Calculated properties

Sr4Ca5Al8 (space group P-6m2); r2SCAN; ρ 2.59 g cm⁻³; cohesive energy Ec 2.95 eV atom⁻¹; total density of states (TDOS) at EF 0.72 per eV per atom